| formula | space group | case | theory | remark | result |
|---|---|---|---|---|---|
| SrSiO3 | P-1 | interstitial Si | DFT (r2SCAN) | - | Si binding energy (one added atom) -4.56 eV; volume change on inserting one Si atom 21.6 Å³; M_tot(host cell + one Si atom) − M_tot(host cell) 0.00 μB |
| Y3IrO | Cmcm | Si interstitial defect | DFT (r2SCAN) | with the framework broken | Si binding energy (one added atom) -0.52 eV |